{"compound": "Al8C32AsN15H32Br24", "space_group": "P1", "method": "HSE06 hybrid DFT", "computed band-gap energy [eV]": 3.21}
{"compound": "Mn3Ge5Br16", "space_group": "#8", "method": "HSE06 hybrid DFT", "computed band-gap energy [eV]": 3.63}